Simulation summary

[RPBE] diffusion of the pair of substitutional W and a vacancy on Al sites along the Σ3 (112)[1-10] symmetric tilt grain boundary in L12 Al3Sc (remark: not checked against measurements): energy change on moving the defect from bulk Al3Sc to the boundary (negative if energetically favourable) = -0.99 eV